Calculated properties

formula & space group & functional & result \\
\hline
ZnCuTi$_{6}$ & P4/mmm, tetragonal & r²SCAN & states at the Fermi level per eV per atom of its element (Ti 3d) 1.37; states at the Fermi level per eV per atom of its element (Cu 3d) 0.23; states at the Fermi level per eV per atom of its element (Zn 3d) 0.026 \\
SnRu$_{5}$Sc$_{2}$B$_{2}$ & P4/mbm, tetragonal & r²SCAN & states at the Fermi level per eV per atom of its element (Sc 3d) 0.40; states at the Fermi level per eV per atom of its element (Ru 4d) 1.20; states at the Fermi level per eV per atom of its element (Sn 5s) 0.013; states at the Fermi level per eV per atom of its element (Sn 5p) 0.19; states at the Fermi level per eV per atom of its element (B 2p) 0.19 \\